Computed values

The (001) face of Al9Ir3Sc2 in Cmcm was studied in r²SCAN, where its surface energy equals 1.91 J/m2.

Within HSE06, Mo2SnO8 in P-31c is found to have a calculated least direct gap of 5.10 eV and a calculated band gap with spin-orbit coupling of 5.06 eV.

Within r2SCAN+rVV10, the (0001) face of PtRbCs in P6_3/mmc is found to have an ionization energy of 2.32 eV.

Y3Ge5Br in I-4m2 was studied in r2SCAN+rVV10, where its density equals 5.99 g/cm³, its energy above competing phases equals 42 meV/atom, its cohesive energy equals 4.78 eV/atom and its states at Fermi level equals 0.33 per eV per atom.

Within r²SCAN, CoNa2N in P-3m1 is found to have a volume of 15.7 Å³/atom.

Within r2SCANh, Be19Ca2N14 in P1 is found to have a calculated band gap of 3.60 eV.

The (010) surface of Cs2NaGaAs2 in Ibam was studied in r2SCAN+D3, where its semilocal ionisation energy equals 1.64 eV and its semilocal electron affinity equals 0.04 eV.

RbHf3N4 in P-6m2 was studied in r²SCAN, where its formation energy equals -1.59 eV/atom.

Within r²SCAN, InBa2TlO5 in Ima2 is found to have a formation energy of -2.06 eV/atom.

Within r2SCAN+rVV10, Sc2Ge3Te in Cmcm is found to have a net magnetic moment of 0.00 μB/atom.

Within r2SCAN+rVV10, the (110) surface of TaVO4 in P2/c is found to have a surface energy of 1.64 J/m2.

Within PBEsol, Hg2W8V4Ti in C2/m is found to have a volume of 15.8 Å³/atom.

Ag2BeSiSe4 in Pc was studied in a search for surface states (r2SCAN+rVV10), where its calculated semilocal surface band gap equals 1.97 eV.

Within an estimate of Ce³⁺'s light (r2SCAN+U ΔSCF and a learned potential's force constants, scaled to measurement), Li3SrCaPN4 in P21 is found to have an estimated energy of Ce³⁺'s 5d-4f emission of 1.28 eV.

Within r2SCAN+rVV10, Ag3PrSe3 in P-31m is found to have a formation energy of -0.84 eV/atom.

Within r2SCAN+rVV10, CdPb3S4 in C2/m is found to have a bulk modulus of 62 GPa.

Within r²SCAN, Ni17Ti6Ge4Si3 in I4/mmm is found to have a bulk modulus of 199 GPa.

Interstitial He in Zr4Zn2N in Fd-3m was studied in r²SCAN, where its binding energy of one added He atom equals -2.53 eV, its volume that one added He atom takes up equals 1.4 Å³ and its change of the cell's net moment with one He atom added equals 0.00 μB.

Within r²SCAN, MoBa2O5 in Pna2_1 is found to have a density of 6.04 g/cm³, an energy above competing phases of -35 meV/atom and a cohesive energy of 5.81 eV/atom.

Pd8Zr9N6 in R32 was studied in r²SCAN (remark: the magnetic order is undecided), where its largest atomic moment equals 0.17 μB, its magnetisation equals 0.00 T, its size of the spin polarisation at Fermi level equals 0.00 % and its lead of parallel spins over the best other order equals -3 meV per magnetic atom.

Within r²SCAN, WV15Nb15HfO80 in Pm is found to have a formation energy of -2.73 eV/atom.

Within r2SCAN+rVV10, the (120) face of AlLiRb2As2 in Pmmn (remark: about 0.5 eV less on a face of like energy; a learned potential puts a cut that couldn't be used 0.06 J/m² lower) is found to have a semilocal electron affinity of 2.16 eV and a semilocal ionisation energy of 2.86 eV.

Within r²SCAN, TlPt3Pd5SrSi8 in Pm is found to have a density of 8.40 g/cm³, a cohesive energy of 4.98 eV/atom and a states at Fermi level of 0.155 per eV per atom.

Zn3NiMo6N2 in P2_1 was studied in r²SCAN, where its net magnetic moment equals 0.00 μB/atom.